Calculations on the Cl(S) defect (next to 3 Cr and 1 Mg) in rhombohedral Mg2InCr3S8 (space group R-3m) (1 in every 16 substituted) with DFT-r2SCAN (remark: not the ground state) yield a substitution energy E_sub of 0.14 eV. Calculations on the As(N) defect (next to 6 Ta) in trigonal Ta2WMoN4 (space group P3m1) (1 in every 16 substituted) with DFT-PBEsol yield a substitution energy E_sub of 5.52 eV. With DFT-PBEsol, we obtain for the Mg(Ca) defect in tetragonal SrCaSi4 (space group I-4m2) (1 in every 5 substituted) a substitution energy E_sub of 1.97 eV. Calculations on Ni substituting for Si in CrMnIrSi (space group F-43m) (1 in 8) with PET-OMat-S (machine-learned potential) yield a substitution energy E_sub of 1.50 eV. Calculations on the Ti(Mo) defect in scheelite-type calcium molybdate (space group I4_1/a) (1 in every 8 substituted) with DFT-HSE06 (remark: doubtful: it includes the strain energy of another functional's geometry) yield a substitution energy E_sub of 2.65 eV. With MACE-MPA-0 (machine-learned potential), we obtain for the P(S) defect (site 5 of 6) in trigonal WVS3Te (space group P3m1) (1 in every 18 substituted) (remark: doubtful: it includes the strain energy of another functional's geometry) a substitution energy E_sub of 1.11 eV. Calculations on Mo substituting for Fe in ScFeC2 (space group P4/nmm) (1 in 8) with DFT-PBEsol yield a substitution energy E_sub of 1.58 eV. Calculations on the Hg(Al) defect (site 1 of 2) in tetragonal GaAl3As4 (space group I-42m) (1 in every 12 substituted) with LAK (remark: doubtful: it includes the strain energy of another functional's geometry) yield a substitution energy E_sub of 2.66 eV.